When the band of the symmetric Ge-H stretch of GeH3 bonded to Si (one mode per cell) at the reacting site after the step Ge2H6(g) → GeH3* + GeH3* (at neighbouring atoms of two dimers in one row (bare Si and bare Ge)) on Si(001)-2×1 with all other surface sites capped by H (cell covering 2.4 square nanometres) is calculated with DFT-PBEsol (remark: the product may have lower forms), the d_avg of the bonds involved in the stretching mode is 1.537 Å.
We ran r2SCAN+rVV10 on the band of the O-H stretch of hydrogen-bonded OH bonded to Si (one mode per cell) at the reacting site after the step O-HfCl3* + H2O → O-HfCl2(OH)* + HCl (earlier: HfCl4 binds at O-H and loses Cl as HCl) on α-cristobalite SiO2(101) with 4.9 single silanols per nm² (1.6 nm² cell) (remark: the product may have lower forms) and found that its d_avg of the bonds involved in the stretching mode is 0.979 Å, its axial component of the bond's Cartesian interatomic force constant is 40.9 eV/Å² and its H···O hydrogen bond distance is 1.76 Å.
We ran DFT-PBEsol on the band of the antisymmetric N-H stretch of NH2 bonded to Si (one mode per cell) at the reacting site before the step N-MoF5* + NH3 → N-MoF4(NH2)* + HF (earlier: MoF6 binds at N-H and loses F as HF; one surface proton had also moved) on β-Si3N4(0001) with 6.0 NH2/nm² and 6.0 NH/nm² (cell covering 1.5 square nanometres) and found that its d_avg of the bonds involved in the stretching mode is 1.022 Å.